hcp hafnium (P6$_3$/mmc, hexagonal) | rev-vdW-DF2 | density of states within about 0.2 eV of the Fermi level: 0.802 states/eV per atom